HSE06 on r²SCAN geometries predicts that an In atom (bonded to 5 O; to 6 O without the defect; 2.60 Å from the defect) at an O vacancy holding one H (charge -1; as H on metal; the missing O was bonded to 2 In and 1 Ga; nearest metals Ga at 1.5 Å, In at 2.0 Å, In at 2.6 Å, In at 3.2 Å and Ga at 3.2 Å) in amorphous InGaO_x (In/Ga = 2/1) (remark: such values missed their lab check, which had only other elements; a learned potential made the glass; it may ionize in a larger cell; metals trap two of the electrons, and in HSE06 such forms are almost never as stable as charge +1; the sign means little, as η is near 1) has a ¹¹⁵In quadrupole coupling C_Q (eQV_zz/h) of -188 MHz.
LAK on r²SCAN geometries gives an In atom (bonded to 5 O; 3.46 Å from the defect) at interstitial H (charge -1; as H on metal; nearest metals In at 1.8 Å, In at 1.9 Å, In at 3.1 Å, In at 3.3 Å and Ga at 3.4 Å) in a-InGaZnO (In:Ga:Zn = 3:1:1) (remark: such values missed their lab check, which had only other elements; a learned potential made the glass; usually not the lowest form at this charge) a ¹¹⁵In quadrupole coupling C_Q (eQV_zz/h) of 113 MHz.
LAK on r²SCAN geometries predicts that an In atom (bonded to 6 O; 3.64 Å from the defect) at an O vacancy holding one H (charge -1; as H on metal; the missing O was bonded to 3 In; nearest metals In at 1.7 Å, In at 1.9 Å, In at 2.3 Å, Zn at 3.0 Å and In at 3.8 Å) in amorphous InZnO_x (In/Zn = 5/1) (remark: such values missed their lab check, which had only other elements; a learned potential made the glass; it may ionize in a larger cell; metals trap two of the electrons, and in HSE06 such forms are almost never as stable as charge +1) has a ¹¹⁵In quadrupole coupling C_Q (eQV_zz/h) of 123 MHz.
r²SCAN with semicore states gives an In atom (bonded to 6 O at 2.15 to 2.36 Å) in a-InGaZnO (In:Ga:Zn = 3:2:1) (defect-free, quenched sample 8) (remark: such values missed their lab check, which had only other elements; a learned potential made the glass) a ¹¹⁵In quadrupole coupling C_Q (eQV_zz/h) of -261 MHz.
r²SCAN with semicore states gives an In atom (bonded to 6 O at 2.05 to 2.48 Å) in amorphous InZnO_x (In/Zn = 2/1) (defect-free, quenched sample 3) (remark: such values missed their lab check, which had only other elements; a learned potential made the glass) a ¹¹⁵In quadrupole coupling C_Q (eQV_zz/h) of -302 MHz.